Crystal, System, Functional, Remark, Result
reaction Mo(C6H6)2* → Mo(cyclo[CCHCHCHCHCH])(C6H6)* + H* on Si-terminated Mo3Si(110), -, RPBE//rev-vdW-DF2, this method puts whole depositions too far uphill, reaction energy (each species adsorbed separately) -0.58 eV
electron-induced heterolytic cleavage TaH2F2 → TaH2F⁺ + F⁻ in the gas phase, -, r²SCAN-D4//ωB97X-D3(BJ), not checked against measurements, thermochemical threshold energy at 0 K 11.32 eV
α-cristobalite SiO2(101) with 4.9 single silanols per nm², "reaction O-H* + AlMe2(OiPr) → O-AlMe2* + iPrOH (first ligand exchange), 1.63 nm² cell", transition-state theory on rev-vdW-DF2//r²SCAN+rVV10, r2SCAN+rVV10 missed its lab check on barriers; the products lie above the transition state, "log10 of the rate constant of crossing the barrier in s⁻¹ (from the adsorbed state, 100 °C) 11.7; log10 of the rate constant of crossing the barrier in s⁻¹ (from the adsorbed state, 200 °C) 11.8; log10 of the rate constant of crossing the barrier in s⁻¹ (from the adsorbed state, 300 °C) 11.9; log10 of the rate constant of crossing the barrier in s⁻¹ (from the adsorbed state, 400 °C) 12.0"
PH3 adsorbed on Mo/N-terminated β-Mo2N(001), -, RPBE//rev-vdW-DF2, the same calculation in rev-vdW-DF2 missed its lab check on binding energies, harmonic free energy of adsorption at 10 Pa (200 °C) 0.44 eV; harmonic free energy of adsorption at 10 Pa (300 °C) 0.66 eV; harmonic free energy of adsorption at 10 Pa (400 °C) 0.87 eV